Simulation summary

r²SCAN predicts that Cd3ZnS4 in Cm (-2.4% uniaxial strain along [100]) has a largest Cd–ligand distance in the first coordination shell of 2.570 angstrom and an avg. transverse strain ε_T of 0.868 %.